Relaxed structures from a DFT study of interstitial O at the C core of the Lomer edge dislocation in SiC (F-43m)

They can include metastable forms and reference structures, such as a clean host or a free molecule. Learned potentials proposed many of the starting structures, and made any amorphous part.

The host after the guest has left (280 C and 280 Si atoms), relaxed in r2SCAN:
560
Lattice="15.3561 -15.482 -1.5404 15.3562 15.482 1.5401 0 0 12.3218" pbc="T T T"
Si 15.303 -13.816 -0.001
C 16.959 -12.725 0
C 13.911 -12.642 0.001
Si 18.824 -9.45 0.001
Si 15.751 -9.384 0.005
Si 12.741 -9.3 0.009
Si 9.709 -9.219 -0.006
C 20.429 -8.372 0.002
C 17.317 -8.3 0.002
C 8.187 -8.187 0
C 11.255 -8.212 -0.003
C 14.281 -8.248 0.005
Si 6.648 -5.154 -0.001
Si 9.727 -5.154 -0.001
Si 12.737 -5.066 -0.001
Si 15.745 -4.975 -0.004
Si 18.83 -4.956 0
Si 21.962 -4.936 0.018
Si 25.125 -4.936 0.018
C 8.187 -4.17 -0.001
C 5.175 -4.052 -0.001
C 11.2 -4.052 -0.001
C 14.173 -3.901 -0.002
C 17.235 -3.848 -0.008
C 20.352 -3.815 0.004
C 26.735 -3.815 0.004
Si 7.036 -1.037 0
Si 9.339 -1.037 0
Si 4.166 -0.676 0
Si 12.208 -0.676 0
Si 1.107 -0.579 -0.001
Si 15.268 -0.579 -0.001
Si 18.384 -0.506 -0.007
Si 28.703 -0.506 -0.007
Si 21.591 -0.416 -0.018
Si 25.496 -0.416 -0.018
C 23.544 -3.805 0.05
C 15.055 -14.904 1.54
Si 14.068 -11.555 1.54
Si 17.115 -11.632 1.54
C 18.752 -10.569 1.54
C 15.661 -10.483 1.54
C 12.673 -10.365 1.54
Si 8.187 -7.175 1.54
Si 11.262 -7.187 1.54
Si 14.293 -7.179 1.539
Si 17.329 -7.189 1.54
Si 20.43 -7.229 1.545
C 6.642 -6.168 1.54
C 9.732 -6.168 1.54
C 12.773 -6.116 1.539
C 15.797 -6.068 1.538
C 18.871 -6.082 1.541
Si 8.187 -3.17 1.54
Si 5.247 -3.011 1.54
Si 11.127 -3.011 1.54
Si 14.048 -2.817 1.539
Si 17.11 -2.753 1.537
Si 20.263 -2.685 1.539
Si 26.824 -2.685 1.539
Si 23.544 -2.586 1.546
C 6.77 -2.046 1.54
C 9.604 -2.046 1.54
C 3.923 -1.756 1.54
C 12.451 -1.756 1.54
C 15.475 -1.667 1.539
C 18.575 -1.609 1.536
C 28.512 -1.609 1.536
C 21.778 -1.506 1.542
C 25.31 -1.506 1.542
Si 6.227 1.43 1.54
Si 10.148 1.43 1.54
Si 3.037 1.596 1.54
Si 13.338 1.596 1.54
Si 16.428 1.666 1.54
Si 19.446 1.763 1.539
Si 27.641 1.764 1.539
Si 22.249 2.061 1.528
Si 24.838 2.061 1.528
C 8.187 2.398 1.54
C 4.771 2.648 1.54
C 11.604 2.648 1.54
C 14.772 2.757 1.54
C 17.82 2.84 1.541
C 20.706 3.053 1.543
C 26.381 3.053 1.543
C 23.544 3.289 1.527
Si 6.619 5.925 1.541
Si 9.755 5.925 1.541
Si 12.907 6.031 1.542
Si 15.98 6.098 1.545
Si 18.99 6.182 1.549
Si 22.022 6.262 1.534
C 8.187 7.083 1.543
C 11.302 7.109 1.542
C 14.413 7.181 1.543
C 17.449 7.234 1.545
C 20.475 7.27 1.537
Si 18.993 10.416 1.539
Si 12.901 10.526 1.54
Si 15.985 10.506 1.536
C 14.495 11.634 1.533
C 17.558 11.581 1.538
C 21.982 -6.079 1.55
Si 15.302 -13.816 3.081
C 16.959 -12.725 3.081
C 13.911 -12.642 3.08
Si 18.822 -9.452 3.079
Si 15.75 -9.384 3.075
Si 12.741 -9.299 3.072
Si 9.709 -9.219 3.087
C 20.425 -8.377 3.08
C 17.316 -8.301 3.078
C 8.187 -8.187 3.08
C 11.255 -8.212 3.083
C 14.282 -8.247 3.075
Si 6.648 -5.155 3.081
Si 9.726 -5.155 3.081
Si 12.735 -5.067 3.08
Si 15.74 -4.98 3.08
Si 18.825 -4.956 3.08
Si 21.963 -4.914 3.08
Si 25.124 -4.914 3.08
C 8.187 -4.171 3.081
C 5.176 -4.053 3.081
C 11.198 -4.053 3.081
C 14.168 -3.903 3.08
C 17.226 -3.854 3.081
C 20.345 -3.808 3.08
C 26.742 -3.808 3.08
C 23.544 -3.732 3.08
Si 7.036 -1.038 3.081
Si 9.338 -1.038 3.081
Si 4.169 -0.676 3.08
Si 12.205 -0.676 3.081
Si 1.114 -0.581 3.081
Si 15.261 -0.581 3.08
Si 18.367 -0.516 3.081
Si 28.72 -0.516 3.08
Si 21.555 -0.385 3.08
Si 25.532 -0.385 3.08
C 5.89 0.374 3.08
C 10.484 0.374 3.081
C 2.789 0.514 3.08
C 13.586 0.514 3.08
C 16.676 0.578 3.08
C 19.769 0.674 3.081
C 27.318 0.674 3.08
C 22.726 1.05 3.08
C 24.36 1.05 3.081
Si 8.187 3.562 3.08
Si 4.899 3.751 3.08
Si 11.475 3.751 3.08
Si 14.616 3.849 3.08
Si 17.663 3.927 3.08
Si 20.613 4.101 3.081
Si 26.474 4.101 3.08
Si 23.544 4.259 3.08
C 6.592 4.764 3.08
C 9.782 4.764 3.08
C 12.978 4.913 3.08
C 16.07 4.999 3.08
C 19.058 5.117 3.081
C 22.025 5.259 3.08
C 25.062 5.259 3.08
Si 8.187 8.24 3.085
Si 11.301 8.253 3.085
Si 14.402 8.293 3.08
Si 17.437 8.303 3.079
Si 20.469 8.295 3.08
C 9.749 9.403 3.091
C 12.859 9.4 3.081
C 15.934 9.413 3.078
C 18.958 9.365 3.079
Si 14.621 12.729 3.078
Si 17.682 12.665 3.08
C 16.255 13.815 3.079
C 15.051 -14.899 4.624
Si 17.119 -11.629 4.619
Si 14.087 -11.528 4.603
C 18.755 -10.568 4.62
C 15.674 -10.47 4.613
C 12.688 -10.342 4.604
Si 8.187 -7.175 4.622
Si 11.267 -7.184 4.621
Si 14.292 -7.183 4.619
Si 17.328 -7.191 4.619
Si 20.43 -7.229 4.616
C 6.641 -6.169 4.621
C 9.734 -6.169 4.621
C 12.776 -6.115 4.621
C 15.796 -6.071 4.622
C 18.871 -6.083 4.619
C 21.982 -6.079 4.61
Si 8.187 -3.17 4.621
Si 5.247 -3.012 4.621
Si 11.127 -3.011 4.621
Si 14.048 -2.817 4.621
Si 17.11 -2.753 4.624
Si 20.263 -2.685 4.622
Si 26.824 -2.686 4.622
Si 23.544 -2.586 4.614
C 6.77 -2.046 4.621
C 9.604 -2.046 4.621
C 3.923 -1.757 4.621
C 12.451 -1.756 4.621
C 15.475 -1.667 4.622
C 18.575 -1.609 4.625
C 28.512 -1.609 4.625
C 21.778 -1.506 4.619
C 25.31 -1.506 4.619
Si 6.227 1.43 4.621
Si 10.148 1.43 4.621
Si 3.037 1.596 4.621
Si 13.338 1.596 4.621
Si 16.428 1.665 4.621
Si 19.446 1.764 4.622
Si 27.641 1.764 4.622
Si 22.249 2.061 4.633
Si 24.838 2.061 4.633
C 8.187 2.398 4.621
C 4.771 2.648 4.621
C 11.604 2.648 4.621
C 14.772 2.757 4.621
C 17.82 2.84 4.62
C 20.706 3.053 4.618
C 26.381 3.053 4.618
C 23.544 3.289 4.634
Si 6.618 5.922 4.621
Si 9.756 5.922 4.621
Si 12.909 6.029 4.62
Si 15.98 6.098 4.615
Si 18.99 6.183 4.612
Si 22.022 6.263 4.627
C 8.187 7.079 4.621
C 11.305 7.104 4.62
C 14.415 7.181 4.618
C 17.449 7.235 4.615
C 20.475 7.27 4.623
Si 18.996 10.414 4.62
Si 12.906 10.525 4.621
Si 15.991 10.502 4.621
C 14.505 11.628 4.621
C 17.562 11.579 4.62
C 13.954 -12.592 6.143
Si 21.962 -4.936 6.143
Si 25.125 -4.936 6.143
C 23.544 -3.805 6.11
Si 17.643 3.953 6.143
Si 20.597 4.138 6.136
Si 26.49 4.138 6.136
C 19.042 5.14 6.144
Si 15.307 -13.805 6.159
C 16.965 -12.72 6.161
Si 15.754 -9.383 6.158
Si 18.826 -9.45 6.16
Si 12.743 -9.302 6.155
Si 9.717 -9.213 6.165
C 20.43 -8.372 6.159
C 14.283 -8.25 6.159
C 17.319 -8.3 6.16
C 8.187 -8.186 6.162
C 11.262 -8.209 6.162
Si 6.647 -5.154 6.162
Si 9.727 -5.154 6.162
Si 12.739 -5.066 6.162
Si 15.745 -4.977 6.165
Si 18.83 -4.957 6.161
C 8.187 -4.171 6.162
C 5.174 -4.053 6.162
C 11.201 -4.053 6.162
C 14.173 -3.901 6.163
C 17.235 -3.849 6.168
C 20.352 -3.816 6.157
C 26.735 -3.816 6.157
Si 7.036 -1.037 6.161
Si 9.339 -1.037 6.161
Si 4.166 -0.676 6.161
Si 12.208 -0.676 6.161
Si 1.107 -0.579 6.162
Si 15.268 -0.579 6.162
Si 18.384 -0.506 6.168
Si 28.703 -0.506 6.168
Si 21.591 -0.416 6.178
Si 25.496 -0.416 6.178
C 5.889 0.374 6.161
C 10.486 0.374 6.161
C 2.786 0.514 6.162
C 13.589 0.514 6.162
C 16.68 0.583 6.164
C 19.771 0.696 6.179
C 27.316 0.696 6.179
C 22.732 1.038 6.19
C 24.355 1.038 6.19
Si 8.187 3.562 6.161
Si 4.901 3.752 6.161
Si 11.474 3.751 6.161
Si 14.612 3.853 6.159
Si 23.544 4.197 6.211
C 6.593 4.764 6.161
C 9.781 4.764 6.161
C 12.975 4.914 6.161
C 16.057 5.012 6.153
C 22.044 5.247 6.175
C 25.043 5.247 6.175
Si 8.187 8.24 6.156
Si 11.301 8.253 6.156
Si 14.403 8.291 6.16
Si 17.439 8.299 6.16
Si 20.464 8.298 6.162
C 9.749 9.403 6.15
C 12.86 9.398 6.16
C 15.935 9.41 6.162
C 18.954 9.367 6.161
Si 14.621 12.729 6.164
Si 17.682 12.664 6.162
C 16.255 13.815 6.162
Si 23.544 -2.695 7.621
C 21.888 -1.62 7.649
C 25.2 -1.62 7.649
C 14.999 -14.883 7.701
Si 17.123 -11.627 7.701
Si 14.093 -11.526 7.701
C 18.759 -10.565 7.701
C 15.677 -10.469 7.701
C 12.69 -10.347 7.701
Si 8.187 -7.174 7.702
Si 11.269 -7.184 7.702
Si 14.293 -7.185 7.702
Si 17.331 -7.191 7.701
Si 20.434 -7.226 7.7
C 6.639 -6.168 7.702
C 9.735 -6.168 7.702
C 12.779 -6.115 7.702
C 15.797 -6.074 7.702
C 18.874 -6.083 7.701
C 21.987 -6.074 7.696
Si 8.187 -3.169 7.702
Si 5.243 -3.01 7.702
Si 11.132 -3.01 7.702
Si 14.061 -2.814 7.703
Si 17.139 -2.739 7.712
Si 20.305 -2.693 7.704
Si 26.782 -2.694 7.704
C 6.768 -2.045 7.702
C 9.607 -2.045 7.702
C 3.915 -1.756 7.702
C 12.46 -1.756 7.701
C 15.495 -1.664 7.704
C 18.629 -1.594 7.713
C 28.458 -1.594 7.713
Si 6.225 1.429 7.702
Si 10.149 1.429 7.702
Si 3.036 1.596 7.702
Si 13.339 1.596 7.702
Si 16.424 1.677 7.699
Si 19.381 1.872 7.664
Si 27.706 1.872 7.664
Si 22.105 2.016 7.719
Si 24.982 2.016 7.719
C 8.187 2.398 7.702
C 4.771 2.649 7.702
C 11.604 2.648 7.702
C 14.766 2.762 7.702
C 17.777 2.89 7.683
C 20.666 3.134 7.655
C 26.422 3.134 7.655
Si 6.62 5.925 7.7
Si 9.755 5.925 7.7
Si 12.905 6.032 7.7
Si 15.977 6.099 7.698
Si 18.988 6.179 7.695
Si 22.014 6.269 7.705
C 8.187 7.083 7.699
C 11.301 7.11 7.699
C 14.412 7.181 7.7
C 17.448 7.231 7.699
C 20.469 7.273 7.702
Si 18.992 10.416 7.702
Si 12.901 10.525 7.701
Si 15.986 10.505 7.705
C 14.496 11.633 7.708
C 17.557 11.581 7.703
C 23.544 3.129 7.801
Si 15.307 -13.805 9.244
C 16.965 -12.72 9.241
Si 15.754 -9.383 9.245
Si 18.826 -9.449 9.242
Si 12.743 -9.303 9.248
Si 9.717 -9.213 9.238
C 20.431 -8.371 9.242
C 14.283 -8.251 9.244
C 17.319 -8.3 9.243
C 8.187 -8.186 9.241
C 11.262 -8.209 9.241
Si 6.647 -5.154 9.242
Si 9.728 -5.154 9.242
Si 12.74 -5.066 9.242
Si 15.747 -4.978 9.242
Si 18.834 -4.957 9.241
Si 21.971 -4.93 9.241
Si 25.116 -4.93 9.241
C 8.187 -4.171 9.241
C 5.173 -4.053 9.242
C 11.202 -4.053 9.242
C 14.176 -3.901 9.242
C 17.239 -3.853 9.241
C 20.361 -3.817 9.241
C 23.544 -3.773 9.241
C 26.726 -3.817 9.241
Si 7.034 -1.035 9.241
Si 9.341 -1.035 9.241
Si 4.154 -0.676 9.241
Si 12.221 -0.676 9.241
Si 22.287 -0.683 9.241
Si 24.8 -0.683 9.241
Si 1.068 -0.572 9.242
Si 15.307 -0.572 9.241
Si 18.51 -0.464 9.241
Si 28.576 -0.464 9.241
C 5.883 0.374 9.241
C 10.492 0.373 9.242
C 2.768 0.515 9.242
C 13.606 0.515 9.241
C 16.732 0.599 9.241
C 19.806 0.928 9.241
C 27.281 0.928 9.241
C 21.476 0.97 9.241
C 25.61 0.971 9.241
Si 8.187 3.563 9.241
Si 4.902 3.753 9.241
Si 11.472 3.753 9.241
Si 14.607 3.854 9.242
Si 17.638 3.955 9.241
Si 20.594 4.13 9.241
Si 26.493 4.13 9.241
Si 23.543 4.226 9.241
C 6.594 4.767 9.241
C 9.78 4.766 9.241
C 12.972 4.917 9.241
C 16.053 5.013 9.242
C 19.041 5.135 9.242
C 22.034 5.254 9.241
C 25.053 5.254 9.241
Si 8.187 8.242 9.239
Si 11.297 8.256 9.24
Si 14.4 8.291 9.242
Si 17.437 8.297 9.242
Si 20.461 8.298 9.242
C 9.744 9.407 9.236
C 12.856 9.399 9.241
C 15.933 9.408 9.243
C 18.952 9.367 9.242
Si 17.67 12.668 9.244
C 16.235 13.818 9.244
C 13.954 -12.592 9.259
Si 14.592 12.743 9.252
C 23.544 3.129 10.682
C 15.051 -14.899 10.778
Si 17.12 -11.629 10.783
Si 14.088 -11.529 10.799
C 18.757 -10.566 10.782
C 15.674 -10.47 10.789
C 12.688 -10.343 10.799
Si 8.187 -7.175 10.781
Si 11.268 -7.184 10.781
Si 14.293 -7.184 10.784
Si 17.33 -7.191 10.783
Si 20.434 -7.226 10.783
C 6.64 -6.168 10.781
C 9.734 -6.168 10.781
C 12.777 -6.115 10.782
C 15.797 -6.073 10.781
C 18.874 -6.083 10.782
C 21.987 -6.074 10.787
Si 8.187 -3.169 10.781
Si 5.243 -3.01 10.781
Si 11.131 -3.01 10.781
Si 14.061 -2.814 10.779
Si 17.139 -2.739 10.771
Si 20.306 -2.693 10.778
Si 26.782 -2.693 10.778
C 6.768 -2.045 10.781
C 9.606 -2.045 10.781
C 3.915 -1.756 10.782
C 12.46 -1.756 10.781
C 15.495 -1.664 10.779
C 18.629 -1.594 10.769
C 21.888 -1.62 10.833
C 25.2 -1.62 10.833
C 28.458 -1.594 10.769
Si 6.226 1.43 10.781
Si 10.149 1.43 10.781
Si 3.036 1.597 10.781
Si 13.338 1.596 10.781
Si 16.424 1.677 10.784
Si 19.381 1.872 10.819
Si 27.706 1.872 10.819
Si 22.105 2.016 10.764
Si 24.982 2.016 10.764
C 8.187 2.398 10.781
C 4.771 2.649 10.781
C 11.603 2.649 10.781
C 14.766 2.762 10.782
C 17.776 2.89 10.799
C 20.665 3.134 10.827
C 26.422 3.134 10.827
Si 6.62 5.926 10.782
Si 9.754 5.926 10.782
Si 12.904 6.033 10.782
Si 15.977 6.099 10.785
Si 18.988 6.179 10.788
Si 22.014 6.269 10.778
C 8.187 7.084 10.782
C 11.3 7.111 10.782
C 14.411 7.181 10.783
C 17.448 7.231 10.784
C 20.469 7.273 10.782
Si 18.99 10.416 10.782
Si 12.897 10.525 10.782
Si 15.984 10.503 10.782
C 14.492 11.629 10.782
C 17.554 11.58 10.782
Si 23.544 -2.695 10.861
C 5.889 0.374 12.322
C 10.485 0.374 12.322
C 2.786 0.514 12.321
C 13.588 0.514 12.321
C 16.68 0.583 12.319
C 19.771 0.696 12.304
C 27.316 0.696 12.304
C 22.732 1.038 12.293
C 24.355 1.038 12.293
Si 8.187 3.563 12.322
Si 4.902 3.753 12.322
Si 11.473 3.752 12.322
Si 14.611 3.853 12.324
Si 17.643 3.953 12.339
Si 20.597 4.138 12.346
Si 26.49 4.138 12.346
Si 23.544 4.197 12.272
C 6.594 4.766 12.322
C 9.781 4.766 12.322
C 12.974 4.916 12.322
C 16.057 5.012 12.33
C 19.042 5.139 12.339
C 22.044 5.247 12.308
C 25.043 5.247 12.308
Si 8.187 8.242 12.325
Si 11.297 8.256 12.324
Si 14.401 8.291 12.323
Si 17.438 8.298 12.324
Si 20.463 8.298 12.322
C 9.744 9.407 12.327
C 12.857 9.399 12.323
C 15.934 9.409 12.322
C 18.954 9.367 12.322
Si 14.591 12.743 12.311
Si 17.67 12.668 12.32
C 16.236 13.818 12.319
